rev-vdW-DF2//r2SCAN+rVV10 gives the reaction OH(surface) + HBr(g) → Br(surface) + H2O(g) on (0001) surface of β-Si$_3$N$_4$ bearing 6.0 OH and 6.0 NH per nm², after 6.0 OH per nm² were replaced by Br (surface unit cell of 1.50 nm²) (remark: not checked against measurements; the starting surface has a lower form) a mean reaction energy (from zero up to this coverage) of 0.30 eV and a mean reaction energy (from 4.0 per nm² up to this coverage) of 0.29 eV.